With PBEsol, we obtain for a free-standing 2D crystal of ordered W₀.₅Mo₀.₅Te₂ a mean 2D Young's modulus of 91.75 N/m.